Simulation summary

protonolysis reaction AlF3 + (CH3)2NNH2 → Al(CH3N(CH3)NH)F2 + HF in the gas phase | ωB97X-D3(BJ) | r(Al–F) of the reacting bond in the first reactant: 1.64 Å | BO_Mayer(Al–F) of the reacting bond in reactant 1: 1.15 | Al Hirshfeld charge (first reactant): 0.86 e | d(H–N) of the reacting bond in the second reactant: 1.01 Å | BO_Mayer(H–N) of the reacting bond in reactant 2: 0.99
gaseous HfCl3(NEt2)⁺, doublet, cation of: trichloro(diethylamido)hafnium | ωB97X-D3(BJ) | ZPE: 3.866 eV
the gas-phase reaction InCl2(NEt2) → InCl2(NHEt) + C2H4 | PBE0-D3(BJ) | absolute wavenumber of the transition state's imaginary normal mode: 1649 cm⁻¹ | breaking C-H bond length in the transition state: 1.656 Å | breaking N-C bond length in the transition state: 1.537 Å | R_TS(N-H) for bond formation: 1.163 Å
InGaZnO4 in the amorphous state, O atom (bonded to 2 In and 2 Zn; 2.98 Å from the defect) at an O vacancy holding one H (charge -1; as H on metal; the missing O was bonded to 1 In, 1 Ga and 1 Zn; nearest metals In at 1.6 Å, Ga at 1.7 Å, Zn at 2.5 Å, Zn at 2.7 Å and Ga at 3.7 Å) | r²SCAN (remark: not checked against measurements; a learned potential made the glass; metals trap two of the electrons, and in HSE06 such forms are almost never as stable as charge +1; without the cell's charged background, about 0.2 eV higher per unit of positive charge; with the core hole its sign may differ) | O 1s binding energy shift in the initial-state approximation, relative to the O mean in the pristine film: 0.43 eV | O 1s BE shift (initial state only, same atom, defective minus pristine): -0.01 eV
NiSi [Pnma], Cl trapped at a vacancy of Ni, Cl next to 5 Ni and 1 Si, one Si atom moved from its own site to a site of Ni | r²SCAN | Cl vibrational energy ħω (lowest of three modes, frozen host lattice): 23 meV | ħω_2 of Cl in the frozen host (ω_1 ≤ ω_2 ≤ ω_3): 29 meV | vibrational quantum hν of Cl in a rigid host (stiffest of three modes): 32 meV
monolayer of MoS2, then modified (S replaced by O: 2.9 per nm²), recoil ejection of MoO from the surface, kick along the outward normal to the group MoO as a whole with ligands that it shared with its neighbours, which has 4 Mo-S, 1 Mo-O and 2 O-Mo bonds to the surface and whose Mo lies 1.66 Å below the highest atom, 1.40 nm² cell at 0 K | RPBE on r2SCAN geometries (remark: not checked against measurements) | unrelaxed removal energy of neutral MoO (all atoms fixed): 13.92 eV
AlN in the wurtzite structure, (0001) film at -2% biaxial strain, lowest unconstrained path found for polarization reversal in 48 formula units | LDA (remark: not checked against measurements) | ferroelectric switching barrier: 108.2 meV per formula unit
the reaction CH2NH* → CH2* + NH* on Si-terminated NiSi2(111) | optB88-vdW//rev-vdW-DF2 (remark: not checked against measurements) | reaction energy for separately adsorbed reactants and products: 0.44 eV
β-Si3N4(0001) with 6.0 Si-H and 6.0 NH per nm², reaction Si-H* + RuO4 → Si-(RuO4·H)*, 1.50 nm² cell | HSE06-D3(BJ)//r2SCAN+rVV10 (remark: r2SCAN+rVV10 missed its lab check on barriers; an electron probably moves on adsorption) | surface reaction barrier starting from the adsorbed state: 0.27 eV
wurtzite GaN co-doped with Mg (12.5% of cation sites) and Zr (12.5% of cation sites), stress-free, one quasi-random Ga36Mg6Zr6N48 cell, lowest unconstrained path found for polarization reversal in 48 formula units | GGA-PBEsol (remark: not checked against measurements) | ferroelectric switching barrier: 82.1 meV per formula unit
gaseous Mo(MeCp)(CO)2(NO) | ωB97X-D3(BJ) | total dipole moment: 3.97 D
solid-to-gas transition of Mo2(O2CCF3)4, molecular crystal, space group P-1, 1 formula unit per primitive cell | rev-vdW-DF2 (remark: this method missed its lab check on differences between like compounds; this functional's sublimation energies depend on the pseudopotentials) | vibrationless sublimation energy Δ_subE at 0 K: 125.3 kJ/mol | enthalpy of sublimation at 298 K: 118.8 kJ/mol | E(unrelaxed isolated molecule) − E(crystal per molecule): 132.1 kJ/mol | molecular relaxation energy (gas-phase minimum minus isolated molecule at its crystal geometry): -6.9 kJ/mol
O-deficient site (V_O) with added H close to the a-Al2O3/a-InGaZn4O7 interface, 2.2 Å into the amorphous InGaZn4O7 from interface 1 | r²SCAN (remark: one site in one model; the passivant doesn't stay bonded at the defect; not checked against measurements) | energy to release H to an interstitial site 6.9 Å into amorphous InGaZn4O7, Fermi level at the CBM of amorphous InGaZn4O7: -0.37 eV
initially bare MgO(100), after adsorbing 11.4 HBr per nm², removal of one surface atom as H2O(g), 1.41 nm² cell | r2SCAN+rVV10 (remark: not checked against measurements; a rebuilt layer, which a real surface needn't reach; an upper bound) | removal energy at the easiest site found, with any ligands taken from the surface: 0.98 eV
Al3 Zr1 [I4/mmm], antisite mixing between the sublattices, D023 structure, long-range order parameter 0.74, where 1 is ordered and 0 random, atoms at rest, averaged over directions | PBEsol + Kubo-Greenwood (remark: not checked against measurements) | residual resistivity ρ_0: 147 μΩ cm
amorphous mixed oxide of indium, gallium and zinc in the atomic proportions 1:1:2, O atom (bonded to 1 In, 1 Ga and 2 Zn; 3.51 Å from the defect) at interstitial H (charge +1; as a hydroxyl; nearest metals Zn at 2.4 Å, Zn at 2.6 Å, Zn at 2.9 Å, In at 2.9 Å and In at 3.4 Å) | LAK on r2SCAN geometries (remark: such values missed their lab check; a learned potential made the glass) | electric quadrupole coupling constant C_Q of the O-17 nucleus: 2.54 MHz